Simulation summary

Calculations on the (100) surface of ZrMoN [P4/nmm] (8.0 Å film) with r2SCAN yield a mean distance to the closest neighbouring atom of 2.151 Å, a film thickness measured between the outermost atomic centers of 6.257 Å and a shortest interatomic distance of 2.073 Å.